HSE gives an O atom (bonded to 2 Si at 1.62 to 1.64 Å with an angle of 153°; 1.9 Å from the defect's centre; 1.0 Å into the amorphous SiO2 from the interface) at a Si vacancy (charge -1; spin moment 1 μB; 0.9 Å into the Si from the interface) in a stack of SiO2/Si(111) interface (remark: one small model of the interface; the carrier is trapped on other atoms nearby) an IAO partial charge on O in the ground state of -0.91 e.
r2SCAN on HSE06 geometries gives the complex formed by Na in an interstitial position and a Hf-for-Si substitution in α-quartz SiO2 (P3_221, #154) (charge 0, spin 1/2, about C1 symmetry, nucleus: O with 1 Si at 1.60 Å and 1 Hf at 1.95 Å, 1.95 Å from the atom with the most spin) (remark: this charge is never the stable one; in a test radical the isotropic part was over 25% off the all-electron value) a ¹⁷O A_iso of -11.7 MHz and a ¹⁷O anisotropic HFCC A_aniso (A∥ = A_iso + 2A_aniso) of -2.46 MHz.
HSE06-D3(BJ) on r2SCAN+rVV10 geometries predicts that one Ne atom + free-standing SV graphene (one C vacancy) (in its physisorption well) has a total magnetization of 2 μ_B.
RPBE//rev-vdW-DF2 predicts that atomic F adsorbed on Si-terminated Mo3Si(110) precovered with 5.9 F per nm² (1.35 nm² cell) (remark: the same calculation in rev-vdW-DF2 missed its lab check on clean surfaces) has a chemisorption or physisorption energy (negative if bound) of -3.78 eV and an adsorption energy relative to that on the clean surface (positive = destabilized) of 0.92 eV.